Computed values

* bare (110) face of GaP, surface Ga atom (bonded to 3 P; 0.6 Å below the surface's top heavy atom; one of 6 alike): r²SCAN+rVV10 length of the shortest gallium–phosphorus bond 2.31 Å, largest bonded Ga–P distance 2.32 Å
* La-substituted GaN in the layered hexagonal phase, kept flat, with La at 8.33% cation-site occupancy, epitaxial constraint: wurtzite-phase (0001), biaxial strain +3%, single quasirandom configuration, Ga44La4N48: DFT-LDA (remark: the same calculation in HSE06 missed its lab check) theoretical band gap Eg (counting any defect levels) 1.55 eV
* the gas-phase dissociative electron attachment e⁻ + SnH(OH)2 → Sn(OH)2 + H⁻: CCSD(T)//ωB97X-D3(BJ) (remark: not checked against measurements) reaction threshold energy from thermochemistry at 0 K 0.15 eV
* Ru at the Σ5 (210)[001] symmetric tilt grain boundary in bcc Mo, dopant on Mo site, 1.13 dopant atoms/nm²: PBEsol + Landauer transport (remark: the same calculation in r2SCAN missed its lab check on pure metals' clean boundaries; may not be converged) impurity-induced excess boundary resistance (resistance × area) -0.005 fΩ m², RA 0.903 fΩ m², mean probability of electron backscattering at the interface 53.1 %, areal Landauer conductance 0.5878 ×10¹⁵ S/m²
* SiBrCl3_ads → SiCl3_ads + Br_ads on silicon-terminated Mo3Si(110): rev-vdW-DF2 (remark: not checked against measurements; an adsorbed state has a lower form, perhaps behind a barrier) reaction energy with each species adsorbed separately -1.37 eV
* the gas-phase reaction Te(OMe)2 → Te(OMe) + OMe: a collision-limit estimate on PBE0-D3(BJ) (remark: not checked against measurements) upper bound on log10(k∞/s⁻¹) at 200 °C -5.3, upper bound on log10(k∞/s⁻¹) at 300 °C -1.1, upper bound on log10(k∞/s⁻¹) at 400 °C 1.8
* the aqueous conversion of [MoO2(HPO4)(OH)(H2O)2]⁻ (distorted octahedral, singlet, ligand bound by 1 phosphoryl O, protonated at phosphoryl O) to [MoO2(HPO4)(OH)]⁻ (trigonal bipyramidal, singlet, ligand bound by 2 phosphoryl O, protonated at phosphoryl O), balanced by liquid water; ligand, in any protonation state: phosphate: r²SCAN-D4/SMD//B3LYP-D4 with no outer waters (remark: not checked against measurements) standard Gibbs energy difference (products − reactants) at 25 °C -7.4 kJ/mol
* bare W(110) slab, C atom (bonded to 2 O and C, and to W of the surface) of intact adsorbed EtCOOH, adsorbed at an areal density of 0.88/nm²: r²SCAN ΔSCF on r²SCAN+rVV10 geometries (remark: not checked against measurements) C 1s binding energy shift relative to C bonded to 2 O and C in gas-phase propionic acid, after adding the work function of the adsorbate-free surface -3.62 eV, initial-state part of the C 1s shift (relative to C bonded to 2 O and C in gaseous EtCOOH, after adding the adsorbate-free surface's work function) 0.19 eV, final-state (screening) part of the C 1s shift (relative to C bonded to 2 O and C in gaseous EtCOOH, after adding the adsorbate-free surface's work function) -3.81 eV